{"formula": "TiP3N6", "sg": "P21/c", "xc": "r2SCAN+rVV10", "remark": "the magnetic order is undecided", "maximum local moment m_max [μ_B]": 0.77, "volume magnetization μ0M [T]": 0.11, "min(E_non-FM) − EFM [meV per magnetic atom]": 0.0}
{"formula": "HgSc8Cr8F48", "sg": "F-43m, no. 216", "xc": "r2SCAN+U", "remark": "the magnetic order is undecided", "maximum local moment m_max [μ_B]": 2.40, "volume magnetization μ0M [T]": 0.00, "min(E_non-FM) − EFM [meV per magnetic atom]": -1}
{"formula": "ThC", "sg": "C2/m, no. 12", "xc": "DFT-r2SCAN", "maximum local moment m_max [μ_B]": 0.04, "volume magnetization μ0M [T]": 0.05, "absolute DOS spin polarization at EF [%]": 14}
{"formula": "FeNi2Au", "sg": "P4/nmm", "xc": "DFT-r2SCAN", "remark": "the magnetic order is undecided", "maximum local moment m_max [μ_B]": 3.01, "volume magnetization μ0M [T]": 0.97, "absolute DOS spin polarization at EF [%]": 52, "min(E_non-FM) − EFM [meV per magnetic atom]": 3}
{"formula": "NaBiTc2O6", "sg": "R32", "xc": "SCAN", "maximum local moment m_max [μ_B]": 1.50, "volume magnetization μ0M [T]": 0.00, "min(E_non-FM) − EFM [meV per magnetic atom]": -269}
{"formula": "Ni3Mo8N12", "sg": "R-3, no. 148", "xc": "DFT-r2SCAN", "remark": "the magnetic order is undecided", "maximum local moment m_max [μ_B]": 1.36, "volume magnetization μ0M [T]": 0.09, "absolute DOS spin polarization at EF [%]": 48, "min(E_non-FM) − EFM [meV per magnetic atom]": -92}
{"formula": "Y2Mn3P4", "sg": "P-3m1, no. 164", "xc": "r2SCAN+rVV10", "maximum local moment m_max [μ_B]": 3.76, "volume magnetization μ0M [T]": 0.00, "absolute DOS spin polarization at EF [%]": 0.00, "min(E_non-FM) − EFM [meV per magnetic atom]": -330}
{"formula": "ZrNb2O5", "sg": "R-3, no. 148", "xc": "DFT-r2SCAN", "remark": "the magnetic order is undecided", "maximum local moment m_max [μ_B]": 0.14, "volume magnetization μ0M [T]": 0.02}
{"formula": "FeRu4AlB2", "sg": "P-6m2, no. 187", "xc": "DFT-r2SCAN", "maximum local moment m_max [μ_B]": 3.10, "volume magnetization μ0M [T]": 0.00, "absolute DOS spin polarization at EF [%]": 0.00, "min(E_non-FM) − EFM [meV per magnetic atom]": -120}
{"formula": "Ti2VCoZnSi", "sg": "Pc, no. 7", "xc": "DFT-r2SCAN", "remark": "the magnetic order is undecided", "maximum local moment m_max [μ_B]": 0.70, "volume magnetization μ0M [T]": 0.16, "absolute DOS spin polarization at EF [%]": 3}
{"formula": "Co3B2", "sg": "Cmc21, no. 36", "xc": "DFT-r2SCAN", "remark": "the magnetic order is undecided", "maximum local moment m_max [μ_B]": 1.51, "volume magnetization μ0M [T]": 0.70, "absolute DOS spin polarization at EF [%]": 45, "min(E_non-FM) − EFM [meV per magnetic atom]": 3}
{"formula": "AgBiRuO4", "sg": "P-1, no. 2", "xc": "r2SCAN+rVV10", "maximum local moment m_max [μ_B]": 0.66, "volume magnetization μ0M [T]": 0.00, "absolute DOS spin polarization at EF [%]": 0.00, "min(E_non-FM) − EFM [meV per magnetic atom]": -14}
{"formula": "TiNb4Te2Se6", "sg": "P63/mmc, no. 194", "xc": "DFT-PBEsol", "remark": "the magnetic order is undecided", "maximum local moment m_max [μ_B]": 0.19, "volume magnetization μ0M [T]": 0.00, "absolute DOS spin polarization at EF [%]": 0.00, "min(E_non-FM) − EFM [meV per magnetic atom]": -2}
{"formula": "RbFeSiO4", "sg": "P31c", "xc": "r2SCAN+U", "maximum local moment m_max [μ_B]": 3.82, "volume magnetization μ0M [T]": 0.00, "min(E_non-FM) − EFM [meV per magnetic atom]": -9}
{"formula": "Mo4MnFe3Si4", "sg": "Pm, no. 6", "xc": "DFT-r2SCAN", "maximum local moment m_max [μ_B]": 2.83, "volume magnetization μ0M [T]": 0.00, "absolute DOS spin polarization at EF [%]": 0.00, "min(E_non-FM) − EFM [meV per magnetic atom]": -39}
{"formula": "Rb2FeAl3", "sg": "P4/nmm, no. 129", "xc": "DFT-r2SCAN", "maximum local moment m_max [μ_B]": 1.64, "volume magnetization μ0M [T]": 0.00, "absolute DOS spin polarization at EF [%]": 0.00, "min(E_non-FM) − EFM [meV per magnetic atom]": -32}
{"formula": "SrCuMn2O5", "sg": "Pnma, no. 62", "xc": "r2SCAN+U", "maximum local moment m_max [μ_B]": 3.30, "volume magnetization μ0M [T]": 0.78, "min(E_non-FM) − EFM [meV per magnetic atom]": -52}
{"formula": "Y4Ge", "sg": "P-421c", "xc": "DFT-r2SCAN", "maximum local moment m_max [μ_B]": 0.21, "volume magnetization μ0M [T]": 0.16, "absolute DOS spin polarization at EF [%]": 93, "min(E_non-FM) − EFM [meV per magnetic atom]": 11}
{"formula": "Mn2In2O7", "sg": "Fd-3m", "xc": "DFT-r2SCAN", "maximum local moment m_max [μ_B]": 2.55, "volume magnetization μ0M [T]": 0.61, "min(E_non-FM) − EFM [meV per magnetic atom]": 8.9}
{"formula": "InTiIrO5", "sg": "P3m1, no. 156", "xc": "r2SCAN+U", "remark": "the magnetic order is undecided", "maximum local moment m_max [μ_B]": 0.12, "volume magnetization μ0M [T]": 0.04, "absolute DOS spin polarization at EF [%]": 64}
{"formula": "NaGa2Cr2O4", "sg": "P-3m1, no. 164", "xc": "r2SCAN+U", "maximum local moment m_max [μ_B]": 2.42, "volume magnetization μ0M [T]": 0.00, "absolute DOS spin polarization at EF [%]": 0.00, "min(E_non-FM) − EFM [meV per magnetic atom]": -24}
{"formula": "Mg2FeO2(BO3)", "sg": "Pbam, no. 55", "xc": "r2SCAN+U", "maximum local moment m_max [μ_B]": 3.98, "volume magnetization μ0M [T]": 0.00, "min(E_non-FM) − EFM [meV per magnetic atom]": -8}
{"formula": "Hf2TiO5", "sg": "P-1, no. 2", "xc": "r2SCAN+U", "maximum local moment m_max [μ_B]": 1.20, "volume magnetization μ0M [T]": 0.00, "min(E_non-FM) − EFM [meV per magnetic atom]": -46}
{"formula": "Zn2Ni2O5", "sg": "C2/m, no. 12", "xc": "r2SCAN+U", "maximum local moment m_max [μ_B]": 1.13, "volume magnetization μ0M [T]": 0.26, "absolute DOS spin polarization at EF [%]": 100, "min(E_non-FM) − EFM [meV per magnetic atom]": 4}